Compound  Symmetry  Case  Method  Result  expt.
Heusler Ni2FeAl  -  -  DFT (r2SCAN)  calculated density 7.17 g cm⁻³; energy relative to competing phases 48 meV atom⁻¹; cohesive energy (E_coh) 4.74 eV/atom; DOS(EF) 0.96 per eV per atom  -
orthorhombic K2P2S6  Immm  -  DFT (r2SCAN)  calculated density 2.08 g cm⁻³; energy relative to competing phases -41 meV atom⁻¹; cohesive energy (E_coh) 3.41 eV/atom  -
triclinic Cs9Mo6Re5O40  P1  NSP calculation  DFT (r2SCAN)  calculated density 4.44 g cm⁻³  -
rhombohedral InSiTe3  R-3  -  DFT (r2SCAN)  calculated density 5.31 g cm⁻³; cohesive energy (E_coh) 3.09 eV/atom  -
CaBeBr4  Cmcm  -  rev-vdW-DF2  calculated density 3.55 g cm⁻³; energy relative to competing phases 46 meV atom⁻¹  -
SrAg4Cd2  P42/mnm  -  DFT (r2SCAN)  calculated density 8.25 g cm⁻³; energy relative to competing phases 32 meV atom⁻¹; cohesive energy (E_coh) 2.37 eV/atom; DOS(EF) 0.38 per eV per atom  -
In2TeSeCl2  Cm  -  optB86b-vdW  calculated density 4.53 g cm⁻³; energy relative to competing phases 56 meV atom⁻¹  -
tetragonal ThPd2  I4/mmm  -  DFT (PBE)  calculated density 11.61 g cm⁻³; energy relative to competing phases 7 meV atom⁻¹; cohesive energy (E_coh) 5.46 eV/atom; DOS(EF) 0.41 per eV per atom  -
La3Bi2SbTe2  I4/mmm  -  DFT (r2SCAN)  calculated density 7.37 g cm⁻³; energy relative to competing phases 61 meV atom⁻¹; cohesive energy (E_coh) 4.32 eV/atom; DOS(EF) 0.19 per eV per atom  -
tetragonal BaSiC  P4/nmm  -  r2SCAN+rVV10  calculated density 3.67 g cm⁻³; energy relative to competing phases 740 meV atom⁻¹; cohesive energy (E_coh) 4.58 eV/atom  -
monoclinic SmBi(PO4)2  P2_1  -  DFT (r2SCAN)  calculated density 6.26 g cm⁻³; energy relative to competing phases -1 meV atom⁻¹  -
monoclinic YBiNb2O8  C2  -  DFT (r2SCAN)  calculated density 6.63 g cm⁻³; energy relative to competing phases 13 meV atom⁻¹; cohesive energy (E_coh) 6.37 eV/atom  -
LaOsH8  I-4m2  -  DFT (PBEsol)  calculated density 7.54 g cm⁻³; DOS(EF) 0.09 per eV per atom  -
orthorhombic Cs2Pt3Se4  Fmmm  -  DFT (PBE)  calculated density 6.85 g cm⁻³; energy relative to competing phases -21 meV atom⁻¹; cohesive energy (E_coh) 3.89 eV/atom  -
rhombohedral thallium antimony sulfide (TlSbS2)  R-3m  -  r2SCAN+rVV10  calculated density 6.36 g cm⁻³; energy relative to competing phases 45 meV atom⁻¹; cohesive energy (E_coh) 3.20 eV/atom  TlSbS2 (weissbergite, P-1): density = 5.79 g/cm³
orthorhombic BaGeH  Cmcm  -  DFT (r2SCAN)  calculated density 4.79 g cm⁻³; energy relative to competing phases 57 meV atom⁻¹; cohesive energy (E_coh) 3.33 eV/atom; DOS(EF) 0.27 per eV per atom  -
orthorhombic RbKPdP2  Cmcm  -  r2SCAN+rVV10  calculated density 3.68 g cm⁻³; energy relative to competing phases -15 meV atom⁻¹; cohesive energy (E_coh) 3.30 eV/atom  -
orthorhombic RbHfF5  Pnma  -  DFT (r2SCAN)  calculated density 4.85 g cm⁻³; cohesive energy (E_coh) 5.49 eV/atom  -
rhombohedral MoAsTe  R-3m  NSP calculation  r2SCAN+D4  calculated density 7.40 g cm⁻³  -
tetragonal CaIr2Ge2  I4/mmm  -  DFT (r2SCAN)  calculated density 10.56 g cm⁻³; energy relative to competing phases -99 meV atom⁻¹; cohesive energy (E_coh) 5.55 eV/atom; DOS(EF) 0.25 per eV per atom  -
orthorhombic cesium arsenate (Cs3AsO4)  Imm2  -  DFT (r2SCAN)  calculated density 4.66 g cm⁻³; energy relative to competing phases 31 meV atom⁻¹; cohesive energy (E_coh) 3.86 eV/atom  -
LiMg2TcN4  Pna21  -  DFT (r2SCAN)  calculated density 3.50 g cm⁻³; energy relative to competing phases 8 meV atom⁻¹; cohesive energy (E_coh) 4.49 eV/atom  -
cubic La3MgCl3  Pm-3m  -  r2SCAN+rVV10  calculated density 4.14 g cm⁻³; cohesive energy (E_coh) 4.17 eV/atom; DOS(EF) 0.288 per eV per atom  -
cubic MgZr  Pm-3m  -  DFT (r2SCAN)  calculated density 4.40 g cm⁻³; cohesive energy (E_coh) 3.62 eV/atom; DOS(EF) 0.485 per eV per atom  -